Computed values

AlCl3 adsorbed on fluorinated monoclinic ZrO2(-111), with 18.0 F per nm², coverage 0.75 per nm², intact
functional: r2SCAN+rVV10
remark: the surface is metastable, as it has a lower form; a bond of the surface opens
shortest bond from adsorbate Cl to surface Zr: 2.72 Å
shortest bond from adsorbate Al to surface F: 1.76 Å
maximum adsorption-induced Al–Cl bond length change: 0.151 Å